First-principles data

compound & space group & system & functional & remark & result \\
\hline
ZrAl3 & I4/mmm & cleavage along the (110) plane, Strukturbericht D0₂₃, cut through an atomic layer whose atoms are shared by the two blocks, Al outermost on each side & DFT-r2SCAN & this cut was chosen for its relaxed work, and a flat one may break fewer bonds & broken-bond density 49.3 per nm² \\
CuBe & Pm-3m & cleavage on the (111) plane, cut between atomic planes 0.77 Å apart, with Cu outermost on one side and Be on the other & DFT-r2SCAN & - & broken-bond density 97.1 per nm²; P-wave modulus perpendicular to the plane 342 GPa \\